At the DFT-r2SCAN level, Ga substituting for Fe in FeIr3 [Pm-3m] (1 in 8) (remark: doubtful) shows a density of states within about 0.4 eV of the Fermi level of 0.879 states/eV per atom, a net spin moment of the cell of 25.62 μB and a largest spin moment on one atom of 3.251 μB.

At the PET-OMAD-S (machine-learned potential) level, orthorhombic AgNbS3 [Cmcm] shows an elastic Debye temperature of 288.2 K.

According to HSE06+D3(BJ), an arsenic substitutional on selenium (site 1 of 3) in monoclinic TaSn3S4Se4 [Pm] (1 in 8) has a density of states within about 0.4 eV of the Fermi level of 0.122 states/eV per atom.

According to MACE-MPA-0 (machine-learned potential), a neutral native oxygen interstitial in rhombohedral AcZnPO [R-3m] (32-atom cell, from the pure elements) (remark: doubtful) has a defect formation energy of -2.46 eV.

According to DSH, a strontium substitutional on potassium (site 1 of 2) in rhombohedral K3LaBr6 [R-3] (1 in 12) has a calculated widest gap near the Fermi level of 6.407 eV and a largest spin moment on one atom of 0.106 μB.

According to DFT-HSE06, a neutral vacant tin site (site 2 of 4) in monoclinic Sn5Ge7 [P2] (24-atom cell, Sn-rich) (remark: doubtful: it includes the strain energy of another functional's geometry) has a defect formation energy of 2.87 eV.

According to DFT (LDA), NaHgF3 [R3c] has a mean electron mass of 0.46 electron masses.

At the vdW-DF2 level, O substituting for C (site 2 of 3) in Ti4W4C5 [R3m] (1 in 10) shows a substitution energy of -2.37 eV.